Computed values

formula & symmetry & functional & result \\
\hline
Sr$_2$Bi$_2$O$_2$Te$_3$ & C2/m, No. 12 & hybrid DFT (HSE06) & cell volume per atom 29 A^3/atom \\
SrPtO$_3$ & Cmcm, No. 63 & DFT (r2SCAN) & formation energy per atom -1.7 eV per atom \\